Computed values

compound; case; functional; remark; result
a-InGaZnO4 model prepared by cooling at 3 K/ps; "In atom (bonded to 6 O; 3.51 Å from the defect) at an O vacancy holding two H (charge 0; as two H on metals; the missing O was bonded to 2 In and 1 Ga; nearest metals Ga at 1.9 Å, In at 2.0 Å, In at 2.5 Å, Zn at 3.1 Å and Ga at 3.4 Å)"; DFT (r2SCAN); "such values missed their lab check, which had only other elements; a learned potential made the glass"; "quadrupole coupling C_Q of ¹¹⁵In 195 MHz; field-gradient asymmetry η 0.60"
a-In–Ga–Zn–O with cation ratio In:Ga:Zn = 3:1:1; "In atom (bonded to 6 O; 3.07 Å from the defect) at interstitial H (charge -1; as a hydroxyl; nearest metals In at 2.5 Å, Zn at 2.7 Å, In at 2.7 Å, In at 2.8 Å and In at 3.1 Å)"; DFT (r2SCAN); "such values missed their lab check, which had only other elements; a learned potential made the glass; it may ionize in a larger cell; metals trap two of the electrons, and in HSE06 such forms are almost never as stable as charge +1; includes a lasting rearrangement of the glass"; "quadrupole coupling C_Q of ¹¹⁵In 90 MHz; field-gradient asymmetry η 0.12"
a-In–Ga–Zn–O with cation ratio In:Ga:Zn = 5:1:3; In atom (bonded to 6 O at 2.17 to 2.34 Å), no defects, quench #4; LAK on r2SCAN geometries; "such values missed their lab check, which had only other elements; a learned potential made the glass"; quadrupole coupling C_Q of ¹¹⁵In 105 MHz
a-In–Ga–Zn–O with cation ratio In:Ga:Zn = 2:2:1; "In atom (bonded to 6 O; to 5 O without the defect; 2.54 Å from the defect) at interstitial H (charge +1; as a hydroxyl; nearest metals In at 2.5 Å, In at 2.7 Å, In at 2.7 Å, In at 2.7 Å and Zn at 2.7 Å)"; HSE06 on r2SCAN geometries; "such values missed their lab check, which had only other elements; a learned potential made the glass; includes a lasting rearrangement of the glass"; quadrupole coupling C_Q of ¹¹⁵In 315 MHz
In2O3 in the amorphous state; "In atom (bonded to 6 O; to 5 O without the defect; 3.59 Å from the defect) at an O vacancy (charge 0; the missing O was bonded to 4 In; nearest metals In at 1.6 Å, In at 1.8 Å, In at 2.2 Å, In at 2.5 Å and In at 3.6 Å)"; DFT (r2SCAN); "such values missed their lab check, which had only other elements; a learned potential made the glass"; "quadrupole coupling C_Q of ¹¹⁵In 125 MHz; field-gradient asymmetry η 0.50"
indium zinc oxide (amorphous, 5 In per 1 Zn); "In atom (bonded to 6 O; 3.20 Å from the defect) at an O vacancy holding two H (charge +2; as one H on metal and a hydroxyl; the missing O was bonded to 4 In and 1 Zn; nearest metals Zn at 2.0 Å, In at 2.3 Å, In at 2.6 Å, In at 2.7 Å and In at 2.8 Å)"; DFT (r2SCAN); "such values missed their lab check, which had only other elements; a learned potential made the glass"; "quadrupole coupling C_Q of ¹¹⁵In -166 MHz; field-gradient asymmetry η 0.26"
indium zinc oxide (amorphous, 1 In per 1 Zn); "In atom (bonded to 5 O; 3.89 Å from the defect) at an O vacancy (charge 0; the missing O was bonded to 1 In and 3 Zn; nearest metals Zn at 1.4 Å, Zn at 1.8 Å, Zn at 1.9 Å, In at 2.3 Å and Zn at 3.0 Å)"; LAK on r2SCAN geometries; "such values missed their lab check, which had only other elements; a learned potential made the glass"; quadrupole coupling C_Q of ¹¹⁵In -315 MHz
a-In–Ga–Zn–O with cation ratio In:Ga:Zn = 4:2:3; "In atom (bonded to 5 O and 1 H; to 5 O without the defect; 2.39 Å from the defect) at interstitial H (charge -1; as H on metal; nearest metals Zn at 1.7 Å, Zn at 1.8 Å, In at 2.4 Å, In at 3.2 Å and Ga at 3.2 Å)"; DFT (r2SCAN); "such values missed their lab check, which had only other elements; a learned potential made the glass; usually not the lowest form at this charge; includes a lasting rearrangement of the glass"; "quadrupole coupling C_Q of ¹¹⁵In -116 MHz; field-gradient asymmetry η 0.66"